Calculated properties

LAK on r²SCAN geometries gives the metal atom (of those within 4 Å) whose 1s level changes most at an O vacancy (charge +2) in non-crystalline InGaZnO4 (remark: such values missed their lab check; a learned potential made the glass; some sites include a lasting rearrangement of the glass) a zinc-67 quadrupolar coupling magnitude C_Q averaged across 32 sites where the atom is zinc of 36.5 MHz, a minimum absolute nuclear quadrupole coupling constant C_Q of zinc-67 among 32 sites where that atom is zinc of 11.2 MHz, an unsigned ⁶⁷Zn QCC (C_Q), max. over 32 Zn sites of 59.3 MHz, a standard deviation (1σ) of the magnitude of the ⁶⁷Zn quadrupolar coupling constant C_Q over 32 Zn sites of 14.6 MHz, a size of the quadrupole coupling C_Q of ⁶⁷Zn (mean over the 12 sites where it's bonded to 3 O) of 50.9 MHz and a size of the quadrupole coupling C_Q of ⁶⁷Zn (mean over the 20 sites where it's bonded to 4 O) of 27.8 MHz.
LAK on r²SCAN geometries predicts that a metal with a share of the trapped electrons at an O vacancy (charge 0) in amorphous mixed oxide of indium, gallium and zinc in the atomic proportions 2:1:1 (remark: such values missed their lab check; a learned potential made the glass; some sites may ionize in a larger cell) has a zinc-67 quadrupolar coupling magnitude C_Q averaged across 5 sites where the atom is zinc of 24.4 MHz, a minimum absolute nuclear quadrupole coupling constant C_Q of zinc-67 among 5 sites where that atom is zinc of 15.8 MHz, an unsigned ⁶⁷Zn QCC (C_Q), max. over 5 Zn sites of 45.9 MHz, a standard deviation (1σ) of the magnitude of the ⁶⁷Zn quadrupolar coupling constant C_Q over 5 Zn sites of 12.6 MHz, a magnitude of the ⁷¹Ga quadrupole coupling constant C_Q, averaged over 16 sites where the metal is Ga of 19.2 MHz and a minimum magnitude of C_Q(⁷¹Ga) over 16 such Ga sites of 10.9 MHz.